1. HfZrO4 in Pc, No. 7, Sb(Hf) center, polar orthorhombic phase, Hf and Zr in alternate (001) planes, charge 0, spin 1/2, about C1 symmetry, nucleus: O with 1 Hf at 2.06 Å, 1 Sb at 2.08 Å and 1 Zr at 2.19 Å, 2.08 Å from the atom with the most spin: HSE06 (remark: this charge is never the stable one) ¹⁷O A-tensor eigenvalue of smallest magnitude -27.5 MHz, principal component of A(¹⁷O) with the second-largest magnitude -27.8 MHz, largest-magnitude principal value of the ¹⁷O hyperfine tensor -61.0 MHz, core spin-polarisation contribution to A_iso(¹⁷O) 8.69 MHz